compound, system, functional, remark, log10 of the ratio of the uptake rate on Mo(110) to that on Si3N4 at 150 °C, log10 of the ratio of the uptake rate on Mo(110) to that on Si3N4 at 250 °C, log10 of the ratio of the uptake rate on Mo(110) to that on Si3N4 at 350 °C
Mo(110) (bare) against a-Si3N4 terminated by NH2 at 4.3 per nm² and NH at 4.3 per nm², "initial uptake of bis(ethylbenzene)molybdenum after the inhibitor 3-hexyne (100 Pa; a full layer wherever it stays), precursor partial pressure 10 Pa", transition-state theory on r2SCAN+rVV10 (no better than guessing on published processes), "this method missed its lab check on sticking probabilities; first steps on ideal surfaces, not a film's selectivity; one patch of a glass that a learned potential made; the slab has a lower form; this approach missed its lab check on selectivity; uptake on Mo(110) is rough; uptake on Si3N4 is rough", -0.6, -0.3, -0.1